compound & symmetry & case & method & electron affinity (EA) [eV] \\
\hline
AgGaSeTe & P3m1 & (11-20) surface, 9.6 Å film & PBE+D3(BJ) & 4.41 \\